Crystal & Space group & Case & Theory & Result \\
\hline
PbF4 & I4/mmm & sheet, 3 layers & r2SCAN+D3(BJ) & E$_{vac}$ − E$_{VBM}$ 11.20 eV \\
Cd5STe4 & Cm & P substituting for Te (site 1 of 4), 1 in 12 & DFT-PBE & energy of substitution 1.47 eV \\